Computed values

Calculations on the point defect Sb_{As}⁰ (site 2 of 3) in ordered GaP0.25As0.375Sb0.375 (P3m1) (48 atoms/cell) with r²SCAN yield a mean outward shift of the defect site's first shell of neighbours of 0.135 Å and a largest shift of a host atom of 0.168 Å.
With r²SCAN, we obtain for the point defect Mo_{W}⁰ (next to 6 Ag, 2 Ir and 4 W) in WMoIrAg intermetallic (Pmm2) (32 atoms/cell) a mean outward shift of the defect site's first shell of neighbours of 0.001 Å and a largest shift of a host atom of 0.010 Å.